Calculated properties

diamond cubic silicon, Fe interstitial, charge +1, spin 3/2, about C3v symmetry, nucleus: Si with 4 Si at 2.35 to 2.42 Å and 1 Fe at 2.43 Å, 2.43 Å from the atom with the most spin, mean of 3 alike | HSE (remark: the isotropic part lacks core polarization) | ²⁹Si principal hyperfine coupling constant (smallest in magnitude): 0.52 MHz | intermediate-magnitude principal value of the ²⁹Si hyperfine tensor: -2.48 MHz | ²⁹Si A-tensor eigenvalue of greatest magnitude: -2.68 MHz